Simulation summary

compound & case & theory & remark & O 1s core-level binding energy (CLBE, from the surface's pre-adsorption vacuum level, aligned to one measured peak) [eV] & O 1s binding energy shift relative to the substrate peak [eV] \\
\hline
hydroxylated monoclinic HfO2(-111), with 2.3 terminal OH and 2.3 bridging OH per nm² & surface O atom (bonded to Hf, and to Ga of the adsorbate; 0.1 Å above the adsorbate-free surface's top heavy atom) beside the adsorbed product of the step O-H* + O-Ga(OH)2* → (O)2Ga(OH)* + H2O (earlier: GaMe3 binds at O-H and loses Me as CH4, then H2O replaces the grafted group's Me with OH, releasing CH4 (twice)), coverage 0.76 per nm² & PBEsol ΔSCF on r²SCAN+rVV10 geometries & its lab check passed, but had no case like this; the product may have lower forms & 535.09 & -0.25 \\